Calculated properties

| Crystal | Case | Functional | Remark | Al 2p3/2 BE (vs. E_vac of the adsorbate-free surface, one-point calibration to experiment) [eV] |
|---|---|---|---|---|
| amorphous Al2O3 surface with F at an areal density of 7.2 atoms/nm² | surface Al atom (bonded to 3 O and F, and to Cl of the adsorbate; 3.0 Å below the adsorbate-free surface's top heavy atom) beside reacted HfCl4 (split into Cl3Hf (on F and O) and Cl (on Al)), coverage 0.90 per nm² | r2SCAN ΔSCF on r2SCAN+rVV10 geometries | its lab check passed, but had no case like this; one small patch, and a learned potential made the glass; the surface is metastable, as it has a lower form; its calibration, in a metal, may not carry over; other products may be lower | 81.05 |